Simulation summary

compound, space group, case, theory, result
double perovskite In2MnNiO6, -, "(010) surface plane, 8.0 Å thick film", r²SCAN+rVV10, valence band maximum below the vacuum level 6.16 eV
Ru5Ni2Pt, Cm, -, MACE-MPA-0 (machine-learned potential), volume 13.5 Å3/atom